DFT results

Formula, Space group, System, Theory, Remark, Result
SnGe3, P3m1, "bismuth at the germanium position (BiGe) (next to 1 Ge and 3 Sn), site fraction 1/27", PBE+D3(BJ), -, DOS near E_F (about ±0.4 eV) 0.159 states/eV per atom
Fe2GeSi, P-6m2, -, WC, -, DOS near E_F (about ±0.4 eV) 0.795 states/eV per atom; near-E_F spin polarization -57.73 %; maximum local spin moment 1.181 Bohr magnetons
KP2, Fd-3m, -, WC, doubtful, DOS near E_F (about ±0.4 eV) 0.594 states/eV per atom
Pt3NiGeSi3, Pm, -, DFT (PBE), -, DOS near E_F (about ±0.4 eV) 0.297 states/eV per atom
Co3NiSi8, Cmmm, "neutral cobalt vacancy (VCo) (site 1 of 2), 24-atom simulation cell", DFT (LDA), -, DOS near E_F (about ±0.4 eV) 0.293 states/eV per atom
HfZrN2, P-6m2, -, DFT (r2SCAN), -, DOS near E_F (about ±0.4 eV) 0.242 states/eV per atom
CoB, Pnma, "iron at the cobalt position (FeCo), doped with 25% iron", r2SCAN+rVV10, -, DOS near E_F (about ±0.4 eV) 0.402 states/eV per atom; near-E_F spin polarization -26.01 %; total magnetic moment per cell 1.026 Bohr magnetons; maximum local spin moment 1.704 Bohr magnetons
Nb2W2S3Se4Te, Cm, -, r2SCAN+D3(BJ), -, DOS near E_F (about ±0.4 eV) 0.426 states/eV per atom; alloy formation enthalpy from the Cm parent compounds W4S3Se4Te and Nb4S3Se4Te 0.940 meV atom⁻¹